ωB97X-D3(BJ) predicts that gaseous SiHFClI⁺ (doublet, cation of: chlorofluoroiodosilane) has a Cl–Si–I angle of 96 °, a F–Si–H angle of 114 °, a F–Si–I angle of 103 ° and a H–Si–I angle of 107 °.